Calculated properties

LDA on r²SCAN+rVV10 geometries gives a free-standing (011) slab of polar orthorhombic (Pca21) HfO₂ with 8 cation layers (polar axis c, at +3% biaxial strain, with 1 × (OH⁻ added on the positive face and H⁺ added on the negative face) per 39 Å² cell) (remark: not checked against measurements; rough, as the bare film leaves this phase) a reaction energy relative to the bare film per pair of charges added to the surfaces, with uptake of H₂O (negative if favorable) of -1.318 eV.

one-shot HSE06 on r²SCAN+rVV10 orbitals and geometries predicts that a free-standing (110) slab of tetragonal (P42/nmc) ZrO₂ with 4 cation layers (indexed on a 3.6 × 3.6 × 5.2 Å cell, with 2 H2O taken up on each face per 26 Å² cell) (remark: the same calculation in r2SCAN+rVV10 missed its lab check; the bare film was held to its symmetry) has a total-energy change on adsorption per H₂O added to the pristine slab (negative if stabilizing) of -1.749 eV.